DFT results

* Zn₂AgSc [Fm3̄m]: DFT (LDA) min. optical phonon freq. at Γ (imag. as negative) 140.5 cm-1
* CrTi₂N [R3̄m], on the lattice of Zr2CrN: DFT (LDA) net spin moment 1.01 μ_B/atom
* InLaLi₂Te₄ [P2/m]: DFT (r2SCAN) average electron effective mass 1.16 m₀
* TaRh2Cu [P4/mmm]: DFT-PBEsol Debye temperature from elastic constants 406.7 K